DFT results

When HfO2 [Pca21] is calculated with DFT-PBE, the structural energy difference relative to the P21/c form is 26.41 meV atom⁻¹.